Simulation summary

When Ru2NiAl3 (space group P4/mmm) (+0.8% uniaxial strain along [001]) is calculated with r²SCAN, the cell length a is 2.969 angstrom, the cell length c is 8.751 angstrom, the mass density is 7.356 g/cm3, the mean distance to the closest neighbouring atom is 2.543 angstrom, the shortest Al–neighbor distance in the first coordination shell is 2.530 angstrom and the longest Al–neighbour distance in the first coordination sphere is 2.969 angstrom.
We ran GGA-PBEsol on MnNiF₆ (space group R-3, #148) and found that its cell length a is 4.949 angstrom, its cell length c is 13.05 angstrom, its mass density is 4.096 g/cm3 and its mean distance to the closest neighbouring atom is 1.839 angstrom. Experiment gives it a = 4.91, c = 13.17 Å (LiSbF6 type).
We ran r²SCAN on PtAg (space group R-3m, #166) (at a pressure of 2.5 GPa) and found that its cell length a is 2.786 angstrom, its cell length c is 28.27 angstrom, its mass density is 15.88 g/cm3, its mean distance to the closest neighbouring atom is 2.786 angstrom, its shortest Pt–neighbor distance in the first coordination shell is 2.786 angstrom and its longest Pt–neighbour distance in the first coordination sphere is 2.846 angstrom.
When NiCu₃Al₃ (space group R3m, #160) is calculated with r²SCAN, the cell length a is 2.699 angstrom, the cell length c is 42.31 angstrom, the mass density is 6.164 g/cm3 and the mean distance to the closest neighbouring atom is 2.523 angstrom.